DFT results

K5AgO2Se (P4/mmm), ε_[001] = -2%, uniaxial; r2SCAN (remark: doubtful); direction-averaged hole mass mh (harmonic mean) 2.137 m_0
gallium sesquisulfide (Cm); r2SCAN (remark: doubtful); direction-averaged hole mass mh (harmonic mean) 1.114 m_0
GaB3N4 (Imm2), at 6 GPa; LDA (remark: doubtful); direction-averaged hole mass mh (harmonic mean) 0.765 m_0
niobium pentafluoride (P4/n), under an applied pressure of 3 GPa; rev-vdW-DF2 (remark: doubtful); direction-averaged hole mass mh (harmonic mean) 6.080 m_0